r2SCAN meta-GGA gives a Ga atom (bonded to 4 O at 1.83 to 1.85 Å) in In-Ga-O in the amorphous phase (In:Ga at. ratio 1:2) (pristine, quenched model 7) (remark: such values missed their lab check; a learned potential made the glass; the sign means little, as η is near 1) a ⁷¹Ga NMR quadrupolar coupling parameter C_Q of -13.7 MHz and an electric-field-gradient (EFG) asymmetry η of 0.93.
HSE06 on r²SCAN geometries predicts that a Ga atom (bonded to 4 O; 3.94 Å from the defect) at interstitial H (charge +1; as a hydroxyl; nearest metals Ga at 2.5 Å, Ga at 2.6 Å, Ga at 2.7 Å, Zn at 2.9 Å and Ga at 2.9 Å) in amorphous Ga-Zn oxide (Ga:Zn = 2:1) (remark: such values missed their lab check; a learned potential made the glass; includes a lasting rearrangement of the glass) has a ⁷¹Ga NMR quadrupolar coupling parameter C_Q of -9.0 MHz.
HSE06 on r²SCAN geometries gives a Ga atom (neighbours O at 1.82, 1.89 and 1.91 Å; H at 1.57 Å; nearest metal In at 2.96 Å; 1.57 Å from the defect) at an O vacancy holding one H (charge -1; as H on metal; the missing O was bonded to 2 In, 1 Ga and 1 Zn; nearest metals In at 2.1 Å, Zn at 2.1 Å, Ga at 2.3 Å, In at 2.9 Å and Ga at 3.4 Å) in amorphous oxide with a metal composition of In:Ga:Zn = 2:3:1 (remark: such values missed their lab check; a learned potential made the glass; it may ionize in a larger cell; metals trap two of the electrons, and in HSE06 such forms are almost never as stable as charge +1) a ⁷¹Ga NMR quadrupolar coupling parameter C_Q of 24.1 MHz and an electric-field-gradient (EFG) asymmetry η of 0.62.
r2SCAN meta-GGA gives a Ga atom (bonded to 4 O at 1.82 to 1.96 Å) in amorphous In-Ga oxide (In:Ga = 1:5) (defect-free, quenched sample 6) (remark: such values missed their lab check; a learned potential made the glass) a ⁷¹Ga NMR quadrupolar coupling parameter C_Q of -19.2 MHz and an electric-field-gradient (EFG) asymmetry η of 0.41.